{"compound": "m-HfO2(-111) with 2.3 terminal and 2.3 bridging OH nm⁻², after F substitution of 4.6 OH nm⁻²", "system": "reaction OH(surface) + 1/2 F2(g) → F(surface) + 1/2 O2(g) + 1/2 H2(g), 1.31 nm² surface cell", "method": "RPBE//r²SCAN+rVV10", "remark": "not checked against measurements", "mean reaction energy (from zero up to this coverage) [eV]": -0.80}